DFT results

compound; symmetry; case; theory; remark; result
Ag2InBSe4; I-4; -; HSE; -; calculated band gap E_g 1.52 eV
TmCu4Al7O16; P2/m; -; r2SCAN+U; -; E_f -2.62 eV/atom
CuV2Te4; Pm; -; r²SCAN; -; mean atomic volume 25.1 Å³/atom
SnGe3O8; Immm; -; a search for surface states (r2SCAN); may differ on a face or cut of like energy; "calculated energy depth to which empty surface states extend into the bandgap 0.06 eV; calculated extent of occupied surface states into the band gap 0.42 eV; calculated energy range of the band gap covered by surface states 0.49 eV"
Ti3Sb4O12; Ccc2; -; r²SCAN; -; "electron polaron level below the CBM 1.67 eV; electron self-trapping energy 0.78 eV; electron self-trapping energy at a metal or metalloid site 0.78 eV"
YZr2N3; I4/mmm; manganese in an interstitial position (Mn_i); r²SCAN; -; "volume occupied by a single inserted Mn atom 16.0 Å³; change in total cell magnetisation on addition of one manganese atom 0.00 Bohr magnetons"
CaLa4Si3O13; P63; -; r2SCAN+U, at the ground state's structure; -; estimated depth of the Ce³⁺ 5d level below the conduction band edge 0.81 eV
Lu3CoC4; Immm; -; r²SCAN; -; "maximum atomic magnetic moment μ_max 1.13 Bohr magnetons; magnetization 0.00 T; magnitude of the spin polarisation of the Fermi-level density of states 0.00 %; lowest energy among non-FM spin configurations, referenced to FM -29 meV per magnetic atom"
SnWO4; Pnna; -; DD-r2SCANH with spin-orbit coupling; -; DD-r²SCANH direct–fundamental gap difference E_g,dir − E_g 0.04 eV
wurtzite CdSe; P63mc; -; r2SCAN+rVV10; -; magnetization M 0.00 Bohr magnetons per atom
strontium metatantalate (SrTa2O6); Pnma; -; G0W0@r2SCAN (with r2SCAN's spin-orbit coupling added); -; "calculated lowest direct energy gap at the G0W0 level including spin–orbit interaction 5.32 eV; calculated energy of the minimum direct gap above E_g in G₀W₀ with SO coupling 0.00 eV"
gold(II) sulfate (AuSO4); Pbca; -; r2SCAN+rVV10; -; "shear elastic modulus 12 GPa; modulus of elasticity in tension 31 GPa"
Ag2CdGaSe4; Pmn21; -; r2SCAN+rVV10; -; mean atomic volume 25.6 Å³/atom
Zr2Sb; I4/mmm; -; r²SCAN; -; E_f -0.74 eV/atom
Pd4AlSi; Pnma; -; r²SCAN; -; "crystallographic density D_x 9.13 g cm⁻³; energy relative to the most stable decomposition products 35 meV per atom; cohesion energy 4.83 eV/atom; total density of states (TDOS) at E_F 0.29 per eV per atom"
zircon-type samarium vanadate; -; -; the study of doping limits (r2SCAN, against HSE06's band edges); -; n-type doping limit below the conduction band minimum -1.08 eV